formula & space group & system & theory & remark & result \\
\hline
gaseous Zr(NMe2)(OH)2 & - & name: (dimethylamido)dihydroxozirconium & ωB97M-V//ωB97X-D3(BJ) & - & Zr 4d share of the orbital emptied by vertical ionization 63 %; Zr 5s share of the orbital emptied by vertical ionization 34 %; root-mean-square radius of the orbital emptied by vertical ionization 1.7 Å \\
CuO(cod) adsorbed on Cu(111) & - & cod: 1,5-cyclooctadiene & r2SCAN+rVV10//rev-vdW-DF2 & the same calculation in rev-vdW-DF2 missed its lab check & formation energy (against Cu(s), CH4(g), H2O(g) and H2(g)) 8.58 eV \\
Hf substituting for Mo adjacent to V_Se in free-standing monolayer 2H-MoSe$_2$ & - & - & rev-vdW-DF2 & such values missed their lab check & transition level above valence band (-1/-2) 1.29 eV; transition level below conduction band (-1/-2) 0.20 eV; transition level relative to the vacuum level (-1/-2) -4.24 eV \\
(0001)-oriented α-Al$_2$O$_3$ with a hydroxylated surface (15.3 bridging OH sites/nm²) & - & ordered monolayer of the aminosilane C22H49NSi (O-H* + R-SiMe2(NMe2) → O-SiMe2R* + HNMe2, R = octadecyl) & optB88-vdW on rev-vdW-DF2 geometries & this kind of calculation missed its lab check & packing density with the lowest energy per molecule (out of 2.04, 2.56 and 3.41) 2.56 molecules/nm² \\
wurtzite-type GaN(0001) capacitor with Ti-terminated TiN(111) electrodes at zero bias & - & t$_{FE}$ = 8 cation layers, TiN (rock salt) strained to the FE, abrupt interfaces, single domain & r2SCAN+rVV10 & not checked against measurements; the electrode is strained by up to 6.6% & out-of-plane strain in the film's middle (relative to the bulk at the same in-plane lattice) -0.1 % \\
gaseous NbF3⁻ & - & doublet, anion of: niobium trifluoride & B2GP-PLYP-D3(BJ)//ωB97X-D3(BJ) & a ground state's spin is unsure & electronic energy of the quartet relative to the doublet 0.07 eV \\
non-crystalline SiO$_2$ with 4.1 surface OH groups per square nanometer & - & H2 adsorbed on a full inhibitor layer of HCOOH (bound by HCOOH + OH* → CHO2* + H2O; 4.1 per nm²), A = 1.45 nm² per cell & transition-state theory on HSE06-D3(BJ)//r2SCAN+rVV10 & r2SCAN+rVV10 missed its lab check on layers' densities and losses; one patch of a glass that a learned potential made; the slab has a lower form & Arrhenius activation energy of molecular desorption (250 °C) 0.02 eV; log10 of the rate constant of molecular desorption in s⁻¹ (150 °C) 12.4; log10 of the rate constant of molecular desorption in s⁻¹ (250 °C) 12.5; log10 of the rate constant of molecular desorption in s⁻¹ (350 °C) 12.5; log10 of the rate constant of molecular desorption in s⁻¹ (450 °C) 12.5 \\
H–Si(110) (every top-layer Si singly H-terminated) & - & reaction Si-H* + AsH3 → Si-AsH2* + H2, 1.25 nm² slab cell, gas phase at 10 Pa & transition-state theory on r2SCAN+rVV10 & not checked against measurements & log10 of the prefactor of desorption of the gaseous product in s⁻¹ (250 °C) 11.6; log10 of the rate constant of desorption of the gaseous product in s⁻¹ (250 °C) 12.1 \\
amorphous InGaZnO$_4$ quenched at 270 K/ps & - & Zn atom (bonded to 4 O; 2.42 Å from the defect) (the higher in coupling of 2 such) at an O vacancy holding two H (charge +2; as one H on metal and a hydroxyl; the missing O was bonded to 2 Ga and 1 Zn; nearest metals Ga at 1.8 Å, Zn at 1.9 Å, Ga at 2.4 Å, In at 2.8 Å and Zn at 3.6 Å) & LAK on r2SCAN geometries & such values missed their lab check; a learned potential made the glass; includes a lasting rearrangement of the glass & quadrupole coupling C_Q of ⁶⁷Zn 28.8 MHz \\
reactant complex of the gas-phase ligand exchange Ru(C2H5)Cp(CO)2 + AlH3 → RuH(C2H5)(CO)2 + AlH2Cp & - & spin singlet & ωB97X-D3(BJ) & - & Ru-C distance (bond that the reaction breaks) 2.23 Å; Ru-C Mayer bond order (bond that the reaction breaks) 2.04; Al-H distance (bond that the reaction breaks) 1.60 Å; Al-H Mayer bond order (bond that the reaction breaks) 0.94; Ru-H distance (bond that the reaction forms) 3.46 Å; Ru-H Mayer bond order (bond that the reaction forms) 0.00 \\
NiSi(111) slab with one Ga atom substituted at the Si site 4.9 Å below its Ni/Si-terminated surface & - & cell edges b₀ < a₀ < c₀ & BEEF-vdW on rescaled rev-vdW-DF2 geometries & the same calculation in rev-vdW-DF2 missed its lab check on pure metals & substitution energy (Ga taken from gaseous GaH3 minus 3/2 H2, Si returned to solid Si) -1.12 eV \\
amorphous In-Ga-Zn oxide (In:Ga:Zn = 2:1:1) & - & Ga atom (neighbours O at 1.82, 1.88 and 1.88 Å; H at 1.63 Å; nearest metal Zn at 3.15 Å; 1.63 Å from the defect) at an O vacancy holding one H (charge -1; as H on metal; the missing O was bonded to 2 Ga and 1 Zn; nearest metals Ga at 1.7 Å, Ga at 1.9 Å, Zn at 2.4 Å, Ga at 2.6 Å and Ga at 3.7 Å) & r2SCAN ΔSCF & not checked against measurements; a learned potential made the glass; the structure isn't a minimum in HSE06; metals trap two of the electrons, and in HSE06 such forms are almost never as stable as charge +1; without the cell's charged background, about 0.2 eV higher per unit of positive charge & core-level Ga 2p binding-energy shift (relative to its element's mean in the defect-free film) 0.27 eV \\
polar orthorhombic (Pca21) Hf$_{0.5}$Zr$_{0.5}$O$_2$ with C on 12.5% of the cation sites & - & 0 GPa, Hf$_{14}$Zr$_{14}$C$_4$O$_{64}$ quasirandom supercell, single configuration & r2SCAN+rVV10 & - & volume per cation site 33.64 Å³; mean polar displacement of the anions from their fluorite sites 0.278 Å \\
clean Ru(0001) surface & - & one impact of a neutral 25 eV H atom, normal impact on a slab at 0 K, aimed 0.1 Å away from the topmost Ru, with a top Ru atom 0.10 Å off the incident axis and another Ru, 2.0 Å deep, 1.48 Å off it, signed depth from the topmost host atom, negative outward & r2SCAN molecular dynamics & the pseudopotentials make the closest collision's repulsion too high; one trajectory, not a mean; leaves out the loss to the electrons, which may be larger & gain in potential energy (at 0.1 fs) -0.38 eV; gain in potential energy (at 1 fs) -1.65 eV; gain in potential energy (at 1.9 fs) -2.53 eV; gain in potential energy (at 2.8 fs) 8.84 eV; gain in potential energy (at 3.3 fs) 24.67 eV; gain in potential energy (at 4.4 fs) -1.15 eV \\
gas-phase reaction Si(CH3)3(OCH3) + Si(NH2)4 → Si(CH3)3(NH2) + Si(NH2)3(OCH3) & - & second reactant: a molecular model of an amino group; surface modeled: silicon nitride & r2SCAN-D4//ωB97X-D3(BJ) & not checked against measurements; part of the path wasn't followed, so the barrier may be higher & activation enthalpy at 298 K (from separated reactants, singlet path) 79.8 kJ/mol \\
the reaction CNH* → NH* + C* on Si-terminated C54-TiSi2(111) & - & - & optB88-vdW//rev-vdW-DF2 & the same calculation in rev-vdW-DF2 missed its lab check; the surface itself rearranges & activation barrier from the adsorbed reactant 0.57 eV \\
MgPd$_5$P & P4/mmm & r²SCAN geometry & LAK + Boltzmann transport with a constant mean free path & not checked against measurements & transverse orbital magnetoresistance Δρ/ρ (averaged over three axes, with field times mean free path at 100 T nm) 1.4 %; transverse orbital magnetoresistance Δρ/ρ (averaged over three axes, with field times mean free path at 1000 T nm) 35 %; longitudinal orbital magnetoresistance Δρ/ρ (averaged over three axes, with field times mean free path at 100 T nm) 0.49 %; longitudinal orbital magnetoresistance Δρ/ρ (averaged over three axes, with field times mean free path at 1000 T nm) 9.7 % \\
NbC & Fm-3m & (100) cleavage, interlayer spacing 2.24 Å at the cut, mixed Nb/C termination on both faces & PBEsol on rescaled r2SCAN geometries & not checked against measurements & relaxed work of separation (both faces together, in the 1×1 cell) 3.38 J/m²; rigid work of separation (both faces together, unrelaxed) 4.15 J/m²; peak traction (in rigid separation, estimated at r2SCAN's peak opening) 35.4 GPa \\
amorphous HfO2 with 6.7 F per nm² & - & reaction Hf* + 4 F* + 4 Si(CH3)3(OCH3)(g) → Hf vacancy + Hf(OCH3)4(g) + 4 SiF(CH3)3(g) at a top Hf atom (originally bonded to 5 F and 1 O), 1.19 nm² cell & HSE06-D3(BJ)//r2SCAN+rVV10 & r2SCAN+rVV10 missed its lab check on which materials etch; one patch of a glass that a learned potential made; the surface is metastable, as it has a lower form & overall reaction energy per atom removed 3.65 eV \\
non-crystalline TiO$_2$ with 4.1 surface OH groups per square nanometer & - & reaction [C6H6N]* + HfCl4 → Cl* + [C6H6N]HfCl3 at a full inhibitor layer of aniline (bound by aniline + OH* → C6H6N* + H2O; 2.7 per nm²), less one molecule per cell,, A = 1.46 nm² per cell & r2SCAN+rVV10 & not checked against measurements; one patch of a glass that a learned potential made & reaction energy (from the separated reactants to the separated products) 0.41 eV \\
dissociation step *CH$_3$C(O)NCH → *CH$_3$C(O)N + *CH on the (111) facet of Ni & - & - & harmonic transition-state theory on r2SCAN+rVV10//rev-vdW-DF2 & the same calculation in rev-vdW-DF2 missed its lab check on barriers & log10 of the forward rate constant in s⁻¹ (200 °C) 2.6; log10 of the forward rate constant in s⁻¹ (300 °C) 4.5; log10 of the forward rate constant in s⁻¹ (400 °C) 5.7; log10 of the backward rate constant in s⁻¹ (300 °C, per site at unit coverages) 0.4 \\
gas-phase ion-pair formation e⁻ + AlMe(OSiMe3) → Al(OSiMe3)⁺ + CH3⁻ + e⁻ & - & - & ωB97M-V//ωB97X-D3(BJ) & not checked against measurements & thermochemical threshold energy at 0 K 9.84 eV \\
isolated neutral Al–Mo atom pair & - & lowest electronic state identified & scalar-relativistic r2SCAN & - & highest occupied orbital energy (0.5 Å apart) -4.32 eV; highest occupied orbital energy (0.6 Å apart) -3.72 eV; highest occupied orbital energy (0.7 Å apart) -3.79 eV; highest occupied orbital energy (0.8 Å apart) -3.48 eV; highest occupied orbital energy (0.9 Å apart) -3.81 eV; highest occupied orbital energy (1 Å apart) -4.23 eV \\
surface-bound Si$_2$H$_6$ on silicon-terminated CoSi$_2$(111) & - & - & r2SCAN+rVV10//rev-vdW-DF2 & the same calculation in rev-vdW-DF2 missed its lab check; an adsorbed state has a lower form, perhaps behind a barrier & adsorption energy (negative if bound) -0.33 eV; formation energy (against SiH4(g) and H2(g)) -0.21 eV \\